Simulation summary

According to HSE06, a C_Si center in alpha-quartz SiO2 (No. 154) (charge +1, spin 1/2, about C1 symmetry, nucleus: O with 2 Si at 1.60 to 1.62 Å, 2.58 Å from the atom with the most spin) has a principal component of A(¹⁷O) with the smallest absolute value of 6.94 MHz, a principal component of A(¹⁷O) with the second-largest magnitude of 6.97 MHz, a ¹⁷O A-tensor eigenvalue of largest magnitude of -21.0 MHz and a core-polarization contribution to the ¹⁷O isotropic hyperfine coupling constant of 7.51 MHz.